DFT results

compound	space group	system	theory	remark	result	observed
BeTe	F-43m	at 0.5 GPa	GW (G0W0@PBE)	-	calculated VBM–CBM gap 2.80 eV	BeTe (zinc blende, F-43m) at ambient pressure: band gap 2.8 eV (300 K, indirect, optical reflection)
Ba2NF	R-3m	-	DFT-PBEsol	-	calculated VBM–CBM gap 0.92 eV	-
HfWC2	P-3m1	-	DFT (LDA)	-	density of electronic states g(E) within roughly 0.2 eV on either side of the Fermi level 0.423 states/eV per atom; average Fermi velocity 3.902 10⁵ m/s	-
B2 MgAg	-	+1.5% biaxial strain in the (001) plane	DFT-r2SCAN	doubtful: the k-mesh, or the interpolation on it, may be too coarse	lowest ω_opt(Γ) (< 0 if imaginary) 198.8 1/cm; basal-plane resistivity due to electron-phonon scattering at 300 K 3.896 μΩ·cm; ρph(300 K) along c 3.898 μΩ·cm; electron-phonon interaction constant lambda 0.243; electron mean free path (EMFP) at 300 K 25.06 nm	unstrained MgAg (Pm-3m): resistivity 4.873 μΩ cm